DFT results

At the DFT-PBEsol level, a substitutional P impurity at the O site in magnesium oxide (MgO) (neutral charge state with 1 unpaired electron) (remark: sensitive to a small gap between the defect's levels) shows a radial force constant k$_r$ between P and each of its 6 nearest Mg neighbours of 9.4 eV/Å².